Li2CaThTe4 in P2/m; HSE06 hybrid DFT; cell volume per atom: 30.1 A^3/atom